Computed values

We ran DFT-PBEsol on a neutral In-site vacancy (site 1 of 3) in ordered In0.75Ga0.25S (Pm) (32-atom cell, from the pure elements) and found that its formation energy is 3.6 eV.
We ran SevenNet-l3i5 (machine-learned potential) on a neutral interstitial Cu atom in Ga4Al2PAs5 (Pm) (24-atom cell, from the pure elements) and found that its formation energy is 1.0 eV.
We ran DFT-r2SCAN on a neutral native O interstitial in cristobalite-type GeO2 (P41212) (24-atom cell, O-rich) and found that its formation energy is 1.9 eV.
We ran r²SCAN+D4 on a neutral interstitial H atom in CdHg5Te6 (P1) (24-atom cell, from the pure elements) (remark: doubtful: it includes the strain energy of another functional's geometry) and found that its formation energy is 1.3 eV.
We ran r²SCAN+rVV10 on a neutral Ni vacancy (site 3 of 3) in Ni8In2Bi (P4/mmm) (44-atom cell, from the pure elements) and found that its formation energy is 0.4 eV.
When a neutral interstitial C atom in BaPdP (P213) (24-atom cell, from the pure elements) is calculated with MACE-MPA-0 (machine-learned potential), the formation energy is 2.1 eV.
We ran DFT-PBEsol on a neutral O-site vacancy (site 3 of 4) in Ag2CuPO4 (P1) (32-atom cell, from the pure elements) and found that its formation energy is 3.2 eV.
We ran DFT-PBEsol on a neutral H interstitial in Au14ZnIn (P4/mmm) (32-atom cell, from the pure elements) and found that its formation energy is 0.7 eV.
We ran PET-MAD-S 1.6 (machine-learned potential) on a neutral Ga-on-Zn antisite defect in Ti2ZnGa (P4/mmm) (32-atom cell, from the pure elements) and found that its formation energy is -0.5 eV.
We ran DFT-PBEsol on a neutral O-site vacancy in SrCu3O4 (Pm-3n) (32-atom cell, from the pure elements) and found that its formation energy is 1.9 eV.
We ran DFT-r2SCAN on a neutral Al-on-Sc antisite defect (site 1 of 2) in Sc3In2AlN6 (P-3m1) (36-atom cell, from the pure elements) and found that its formation energy is 2.1 eV.
We ran MACE-MPA-0 (machine-learned potential) on a neutral Pd-site vacancy in RhPdCuIn (F-43m) (32-atom cell, from the pure elements) and found that its formation energy is 1.1 eV.
We ran PBEsol+D3(BJ) on a neutral O-site vacancy (2-fold site) in ZnSiO3 (R32) (40-atom cell, from the pure elements) (remark: doubtful: it includes the strain energy of another functional's geometry) and found that its formation energy is 6.5 eV.
We ran optB88-vdW on a neutral Se-site vacancy (next to 2 Hf and 1 Zr) in HfZr2TaSe8 (P2/m) (24-atom cell, from the pure elements) and found that its formation energy is 3.8 eV.
We ran SOGGA on a neutral Zr-on-Ga antisite in Zr3GaC2 (P63/mmc) (36-atom cell, from the pure elements) (remark: doubtful: it includes the strain energy of another functional's geometry) and found that its formation energy is 1.6 eV.
When a neutral Au-site vacancy (5-fold site) in Ba2Au3Sn4Ge (P-4m2) (30-atom cell, from the pure elements) is calculated with TM (remark: doubtful: it includes the strain energy of another functional's geometry), the formation energy is 1.3 eV.